Simulation summary

Within r²SCAN, Os5ZnAl7 (I4mm) is found to have a formation energy of -0.45 eV per atom.
The (1-10) surface of Tl2WO4 (P-1) was studied in r2SCAN+rVV10 (remark: perhaps lowered by a distortion), where its surface energy per unit area equals 0.46 J/m².
Within r2SCAN+U, ZnV7O17 (C2/m) (remark: the magnetic order is undecided) is found to have a max. atomic moment of 0.70 μ_B, a spontaneous magnetization of 0.10 T and a FM stabilisation energy against the most favourable competing order of -0.2 meV per magnetic atom.
Within HSE, Ca9Y2O12 (C2/m) is found to have an atomic volume of 14.2 A^3/atom.
SrLu2Hf4S12 (C2/m) was studied in r2SCAN+rVV10, where its mass per unit volume equals 5.53 g/cc, its E_compound − E_competing phases equals 20 meV/atom and its cohesive energy equals 5.96 eV per atom.
Within HSE, LiGa3As2Te2 (F-43m) is found to have a calculated bandgap of 1.24 eV.
PbMg16Hf15N32 (P-4m2) was studied in r²SCAN, where its shear modulus μ equals 150 GPa and its elastic modulus equals 361 GPa.
Within r²SCAN, ordered Zr2Si2AsSe0.5S0.5 (Amm2) is found to have a shear modulus μ of 71 GPa and an elastic modulus of 178 GPa.